DFT results

Within RPBE//rev-vdW-DF2, the dissociation of adsorbed MoOF₃ into adsorbed MoF₃ and O on Mo(111) is found to have an activation barrier from the adsorbed reactant of 0.54 eV.
Within RPBE//rev-vdW-DF2, RhCl(CO)₂* dissociation into RhCl(CO)* and CO* on B-precovered Rh(111) (23.8 B/nm²) (1.01 nm² of surface per periodic cell) (remark: the surface itself rearranges; an adsorbed state may be short-lived; it may split as it lands; the layer has a lower arrangement that the search missed; the barrier may be too high, as the path starts above the reactants' lowest state; the layer rearranges into a lower form than its reference) is found to have an activation barrier from the adsorbed reactant of 0.45 eV.
the reaction CCH2CH2CCCHCHC* → CCH2CH2C* + CCHCHC* on Ru(0001) was studied in r2SCAN+rVV10//rev-vdW-DF2 (remark: the same calculation in rev-vdW-DF2 missed its lab check), where its activation barrier from the adsorbed reactant equals 0.77 eV.